Relaxed structures from a DFT study of Ru (Fm-3m); under a constant hydrostatic tension of 2 GPa, in shear on (111) along [11-2]

They can include metastable forms, forms that only their symmetry keeps from distorting, and reference structures, such as a clean host or a free molecule. Many lattices were held, and may come from another functional.

The crystal (Ru), relaxed in r2SCAN with the lattice free, under a hydrostatic tension of 2 GPa:
{"group": "Fm-3m", "cell": {"a": 3.793}, "sites": [["Ru", "4a", 0, 0, 0]]}

The crystal (Ru), relaxed in r2SCAN with its shear strain held at 1.4% and its other strains free, under a hydrostatic tension of 2 GPa:
{"group": "C2/m", "cell": {"a": 4.624, "b": 2.687, "c": 2.698, "beta": 125.54}, "sites": [["Ru", "2a", 0, 0, 0]]}

The crystal (Ru), relaxed in r2SCAN with its shear strain held at 3.5% and its other strains free, under a hydrostatic tension of 2 GPa:
{"group": "C2/m", "cell": {"a": 4.596, "b": 2.695, "c": 2.723, "beta": 125.99}, "sites": [["Ru", "2a", 0, 0, 0]]}

The crystal (Ru), relaxed in r2SCAN with its shear strain held at 7% and its other strains free, under a hydrostatic tension of 2 GPa:
{"group": "C2/m", "cell": {"a": 4.556, "b": 2.706, "c": 2.768, "beta": 126.8}, "sites": [["Ru", "2a", 0, 0, 0]]}

The crystal (Ru), relaxed in r2SCAN with its shear strain held at 10.5% and its other strains free, under a hydrostatic tension of 2 GPa:
{"group": "C2/m", "cell": {"a": 4.527, "b": 2.714, "c": 2.817, "beta": 127.68}, "sites": [["Ru", "2a", 0, 0, 0]]}

The crystal (Ru), relaxed in r2SCAN with its shear strain held at 14% and its other strains free, under a hydrostatic tension of 2 GPa:
{"group": "C2/m", "cell": {"a": 4.508, "b": 2.721, "c": 2.868, "beta": 128.64}, "sites": [["Ru", "2a", 0, 0, 0]]}

The crystal (Ru), relaxed in r2SCAN with its shear strain held at 17.5% and its other strains free, under a hydrostatic tension of 2 GPa:
{"group": "C2/m", "cell": {"a": 4.498, "b": 2.726, "c": 2.923, "beta": 129.67}, "sites": [["Ru", "2a", 0, 0, 0]]}

The crystal (Ru), relaxed in r2SCAN with its shear strain held at 24.5% and its other strains free, under a hydrostatic tension of 2 GPa:
{"group": "C2/m", "cell": {"a": 4.5, "b": 2.736, "c": 3.036, "beta": 131.87}, "sites": [["Ru", "2a", 0, 0, 0]]}

The crystal (Ru), relaxed in r2SCAN with its shear strain held at 21% and its other strains free, under a hydrostatic tension of 2 GPa:
{"group": "C2/m", "cell": {"a": 4.495, "b": 2.732, "c": 2.979, "beta": 130.75}, "sites": [["Ru", "2a", 0, 0, 0]]}

The crystal (Ru), relaxed in PBEsol with the lattice free, under a hydrostatic tension of 2 GPa:
{"group": "Fm-3m", "cell": {"a": 3.777}, "sites": [["Ru", "4a", 0, 0, 0]]}

The crystal (Ru), relaxed in PBEsol with its shear strain held at 1.4% and its other strains free, under a hydrostatic tension of 2 GPa:
{"group": "C2/m", "cell": {"a": 4.605, "b": 2.676, "c": 2.686, "beta": 125.54}, "sites": [["Ru", "2a", 0, 0, 0]]}

The crystal (Ru), relaxed in PBEsol with its shear strain held at 3.5% and its other strains free, under a hydrostatic tension of 2 GPa:
{"group": "C2/m", "cell": {"a": 4.577, "b": 2.684, "c": 2.712, "beta": 125.99}, "sites": [["Ru", "2a", 0, 0, 0]]}

The crystal (Ru), relaxed in PBEsol with its shear strain held at 7% and its other strains free, under a hydrostatic tension of 2 GPa:
{"group": "C2/m", "cell": {"a": 4.537, "b": 2.694, "c": 2.756, "beta": 126.8}, "sites": [["Ru", "2a", 0, 0, 0]]}

The crystal (Ru), relaxed in PBEsol with its shear strain held at 10.5% and its other strains free, under a hydrostatic tension of 2 GPa:
{"group": "C2/m", "cell": {"a": 4.509, "b": 2.702, "c": 2.805, "beta": 127.67}, "sites": [["Ru", "2a", 0, 0, 0]]}

The crystal (Ru), relaxed in PBEsol with its shear strain held at 14% and its other strains free, under a hydrostatic tension of 2 GPa:
{"group": "C2/m", "cell": {"a": 4.49, "b": 2.709, "c": 2.857, "beta": 128.65}, "sites": [["Ru", "2a", 0, 0, 0]]}

The crystal (Ru), relaxed in PBEsol with its shear strain held at 17.5% and its other strains free, under a hydrostatic tension of 2 GPa:
{"group": "C2/m", "cell": {"a": 4.481, "b": 2.714, "c": 2.911, "beta": 129.68}, "sites": [["Ru", "2a", 0, 0, 0]]}

The crystal (Ru), relaxed in PBEsol with its shear strain held at 24.5% and its other strains free, under a hydrostatic tension of 2 GPa:
{"group": "C2/m", "cell": {"a": 4.482, "b": 2.721, "c": 3.025, "beta": 131.86}, "sites": [["Ru", "2a", 0, 0, 0]]}

The crystal (Ru), relaxed in PBEsol with its shear strain held at 21% and its other strains free, under a hydrostatic tension of 2 GPa:
{"group": "C2/m", "cell": {"a": 4.478, "b": 2.718, "c": 2.967, "beta": 130.75}, "sites": [["Ru", "2a", 0, 0, 0]]}

The crystal (Ru), relaxed in RPBE with the lattice free, under a hydrostatic tension of 2 GPa:
{"group": "Fm-3m", "cell": {"a": 3.838}, "sites": [["Ru", "4a", 0, 0, 0]]}

The crystal (Ru), relaxed in RPBE with its shear strain held at 1.4% and its other strains free, under a hydrostatic tension of 2 GPa:
{"group": "C2/m", "cell": {"a": 4.68, "b": 2.719, "c": 2.73, "beta": 125.54}, "sites": [["Ru", "2a", 0, 0, 0]]}

The crystal (Ru), relaxed in RPBE with its shear strain held at 3.5% and its other strains free, under a hydrostatic tension of 2 GPa:
{"group": "C2/m", "cell": {"a": 4.651, "b": 2.727, "c": 2.756, "beta": 125.99}, "sites": [["Ru", "2a", 0, 0, 0]]}

The crystal (Ru), relaxed in RPBE with its shear strain held at 7% and its other strains free, under a hydrostatic tension of 2 GPa:
{"group": "C2/m", "cell": {"a": 4.611, "b": 2.738, "c": 2.801, "beta": 126.79}, "sites": [["Ru", "2a", 0, 0, 0]]}

The crystal (Ru), relaxed in RPBE with its shear strain held at 10.5% and its other strains free, under a hydrostatic tension of 2 GPa:
{"group": "C2/m", "cell": {"a": 4.583, "b": 2.746, "c": 2.851, "beta": 127.67}, "sites": [["Ru", "2a", 0, 0, 0]]}

The crystal (Ru), relaxed in RPBE with its shear strain held at 14% and its other strains free, under a hydrostatic tension of 2 GPa:
{"group": "C2/m", "cell": {"a": 4.564, "b": 2.753, "c": 2.904, "beta": 128.64}, "sites": [["Ru", "2a", 0, 0, 0]]}

The crystal (Ru), relaxed in RPBE with its shear strain held at 17.5% and its other strains free, under a hydrostatic tension of 2 GPa:
{"group": "C2/m", "cell": {"a": 4.555, "b": 2.758, "c": 2.96, "beta": 129.67}, "sites": [["Ru", "2a", 0, 0, 0]]}

The crystal (Ru), relaxed in RPBE with its shear strain held at 24.5% and its other strains free, under a hydrostatic tension of 2 GPa:
{"group": "C2/m", "cell": {"a": 4.558, "b": 2.765, "c": 3.076, "beta": 131.84}, "sites": [["Ru", "2a", 0, 0, 0]]}

The crystal (Ru), relaxed in RPBE with its shear strain held at 21% and its other strains free, under a hydrostatic tension of 2 GPa:
{"group": "C2/m", "cell": {"a": 4.553, "b": 2.762, "c": 3.017, "beta": 130.74}, "sites": [["Ru", "2a", 0, 0, 0]]}
